{"compound": "isolated ZnO(0001) slab of 6 cation planes built from the P6_3mc wurtzite phase", "system": "2×2 cell, with 1 × (OH⁻ added on the positive face and H⁺ added on the negative face) per 36 Å² cell", "method": "r2SCAN+rVV10", "remark": "not checked against measurements", "distance between cation planes 1 and 2, counting from the positively polarised side [angstrom]": 2.520, "distance between cation planes 2 and 3, counting from the positively polarised side [angstrom]": 2.543, "distance between cation planes 3 and 4, counting from the positively polarised side [angstrom]": 2.551, "distance between cation planes 4 and 5, counting from the positively polarised side [angstrom]": 2.550, "distance between cation planes 5 and 6, counting from the positively polarised side [angstrom]": 2.559}